HSE06 ΔSCF on r²SCAN+rVV10 geometries predicts that a surface In atom (bonded to 5 O, and to O of the adsorbate; 1.4 Å below the adsorbate-free surface's top heavy atom; one of 2 alike) beside the adsorbed product of the step OH* + EtOH → OEt* + H2O on hydroxylated (111) surface of bixbyite-type In2O3 with a bridging OH coverage of 3.4 nm⁻² (θ = 0.56 nm⁻²) (remark: its calibration, in a metal, may not carry over; the product may have lower forms) has an In 3d5/2 BE (vs. E_vac of the adsorbate-free surface, one-point calibration to experiment) of 448.45 eV.